Simulation summary

Task: estimate the r2SCAN, against HSE06's band edges result for interstitial F in K2Zn2O3 (space group P21/c).
Answer: defect donor level below the conduction band edge 1.84 eV, acceptor CTL w.r.t. VBM 1.31 eV and deepest defect level measured from the nearest band edge 1.31 eV

Q: What does HSE06 give for Ba2CuScO4 (space group P4/mmm)?
A: The calculated minimum direct energy gap is 3.53 eV and the bandgap calculated with spin–orbit coupling (SOC) is 3.40 eV.

Task: estimate the r2SCAN result for PrAu2Si2 (space group I4/mmm) (remark: 4f moments left out).
Answer: total magnetic moment per atom 0.00 Bohr magnetons per atom

Q: What does r2SCAN+rVV10 give for Ba19Ga9N9 (space group C2/m)?
A: The shear modulus is 9 GPa and the elastic modulus (E) is 25 GPa.

Task: estimate the r2SCAN+U result for Sm2MnTiO6 (space group P21/c).
Answer: volumetric mass density 6.82 g cm⁻³ and energy above the convex hull of competing phases -10 meV per atom

Q: What does r2SCAN give for Sc16Mg16Al32F (space group Fmmm) (no spin)?
A: The E_form is -0.40 eV/atom.

Q: What does DD-RSH-CAM with spin-orbit coupling give for Ag2AlBS4 (space group I-4)?
A: The calculated VBM–CBM gap is 3.69 eV.

Task: estimate the r2SCAN+rVV10 result for Ag2InGaS4 (space group I-4).
Answer: volumetric mass density 4.83 g cm⁻³, energy above the convex hull of competing phases 0 meV per atom and cohesive energy E_c 3.63 eV/atom

Task: estimate the r2SCAN result for PrPd2Si2 (space group I4/mmm).
Answer: volumetric mass density 7.61 g cm⁻³, energy above the convex hull of competing phases -65 meV per atom and density of states at the Fermi level 0.43 per eV per atom

Q: What does r2SCAN give for KCuZrS3 (space group Cmcm)?
A: The static relative permittivity ε_r screening a point charge is 28.2.

Task: estimate the r2SCAN result for a (111) slab of sigma-phase Nb2Pt.
Answer: surface energy σ 2.63 J/m²

Task: estimate the the study of a defect in HSE06 (with r2SCAN's lattice and size correction) result for a silver dopant on an indium site (AgIn) in InAl3N4 (space group Cm).
Answer: HSE06 donor charge transition level below the conduction band minimum 2.94 eV, HSE06 defect acceptor level above the VBM 1.36 eV and deepest defect level from the nearest band edge (HSE06) 1.36 eV

Q: What does r2SCAN give for Ti3Ru (space group Immm)?
A: The volume is 15.7 Å3/atom.

Task: estimate the HSE06, as a correction to r2SCAN result for a (001) slab of CaWO4 (calcium wolframate) (space group I41/a).
Answer: depth of the HSE06 conduction band minimum below the vacuum level 2.86 eV and ionization energy of the lowest-energy surface (HSE06) 8.69 eV

Task: estimate the optB86b-vdW result for YTiSi (space group P4/nmm).
Answer: volume 20.3 Å3/atom

Task: estimate the r2SCAN result for Ag5Au2Al (space group Pbam).
Answer: B_0 117 GPa

Q: What does r2SCAN+rVV10 give for Sr3SiO5 (strontium oxyorthosilicate) (space group I4/mcm)?
A: The calculated VBM–CBM gap is 4.67 eV.

Task: estimate the r2SCAN+U result for delafossite CuRhO2 (space group R-3m).
Answer: E_form -0.88 eV/atom

Q: What does r2SCAN give for a (01-18) slab of Sc4AgZn3 (space group R-3m)?
A: The surface energy σ is 1.40 J/m².

Task: estimate the r2SCAN, against HSE06's band edges result for interstitial N in Al2AsP (space group P-4m2).
Answer: defect donor level below the conduction band edge 1.57 eV, acceptor CTL w.r.t. VBM 1.44 eV and deepest defect level measured from the nearest band edge 0.48 eV

Task: estimate the r2SCAN result for Ti9C2O4 (space group P-3c1).
Answer: B_0 213 GPa

Q: What does r2SCAN+rVV10, averaged at 300 K give for cubic sodium wolframate?
A: The direction-averaged hole mass is 6.86 m₀.

Q: What does a learned potential, on slabs that it relaxed and DFT didn't give for Er2OsCd (space group P4/mmm)?
A: The Wulff-averaged surface energy from slabs optimized by a machine learning interatomic potential without DFT relaxation is 1.46 J/m², the fractional contribution of the dominant facet family to the Wulff surface area, using MLFF-relaxed rather than DFT-relaxed slabs is 24 %, the flatness of the equilibrium crystal shape from slabs relaxed with a machine-learning potential rather than DFT is 1.387, the elongation of the Wulff construction from slabs optimized with a machine learning interatomic potential but not with DFT is 1 and the equilibrium morphology sphericity (slabs optimised by ML potential, not by DFT) is 0.95.

Task: estimate the r2SCAN result for Ca3ReO6 (space group P21/c).
Answer: equilibrium crystal shape (ECS) elongation 1.07, flatness of the Wulff polyhedron 1.021, area fraction of the dominant facet family in the Wulff shape 19 %, mean specific surface energy of the Wulff polyhedron 1.10 J/m², nanoparticle formation energy (size 5 nm) -2.643 eV/atom and equilibrium crystal shape (ECS) sphericity Ψ 0.95